Compound & Symmetry & System & Functional & Ionization potential [eV] \\
\hline
CsBi4Se7 (cesium bismuth selenide) & #12 & (51-2) facet & r2SCAN & 4.95 \\